Simulation summary

InPt₂U (I4/mmm)
functional: PBEsol
magnetic moment per atom: 0.00 μ_B/atom

YbI₂ (ytterbium(II) iodide) (Pnma), in the EuI₂ lattice
functional: DD-r²SCANH
remark: 4f levels left out
calculated smallest valence-to-conduction band gap at the same k-point: 5.295 eV

BiTeCl (bismuth tellurochloride), nanosheet
functional: HSE06
calculated smallest valence-to-conduction band gap at the same k-point: 2.493 eV

SnV4CGe4 (I-4m2)
functional: PBEsol
density of states within about 0.2 eV of the Fermi energy: 0.861 states/eV per atom
DOS spin polarization near EF: 39.49 %
maximum local spin moment: 1.334 μB

Cu₃Co₂Ti₃ (P6̄2m)
functional: BLYP
density of states within about 0.2 eV of the Fermi energy: 0.659 states/eV per atom

AsS₂ (C2/m), +2% strain applied along the [010] axis
functional: r²SCAN+D3(BJ)
mean atomic volume: 23.1 A^3/atom

NaZnSeH (R-3m)
functional: PBEsol+D3(BJ)
mean atomic volume: 17.0 A^3/atom

Sn₂PtLa (P2₁/m)
functional: MN15-L
density of states within about 0.2 eV of the Fermi energy: 0.354 states/eV per atom

Bi₂Sc₂Rb₂Te (I4/mmm), in the Rb₂Sc₂Bi₂Se lattice
functional: HSE06
calculated band gap Eg: 0.00 eV

N-Nb2O5 (C2/m), +3% biaxial strain in the (100) plane
functional: HISS
me*: 0.68 mₑ
experiment: unstrained Nb2O5 (phase not stated): electron mass = 3 m_e (density-of-states)

C20H17N3O3 (P1)
functional: DD-PBE0
calculated band gap Eg: 5.42 eV

C₄H₆N₄O₃Te₂ (P1̄)
functional: r²SCAN+D4
mean atomic volume: 12.3 A^3/atom

La₂CCl₂ (P3̄m1)
functional: r²SCAN+D3(BJ)
formation enthalpy: -1.71 eV/atom

SrLa2Nb2O9 (I4/mmm)
functional: PBEsol
remark: doubtful
mh* (harmonic average over directions): 2.365 mₑ

Mg2LaTaO6 (C2/m)
functional: vdW-DF2
remark: doubtful: it includes the strain energy of another functional's geometry
formation enthalpy: -3.20 eV/atom

Cu2InGa4 (C2/m), +3% biaxial strain in the (100) plane
functional: PBEsol
density of states within about 0.2 eV of the Fermi energy: 0.363 states/eV per atom
mean in-plane stress (negative in compression): 2.274 GPa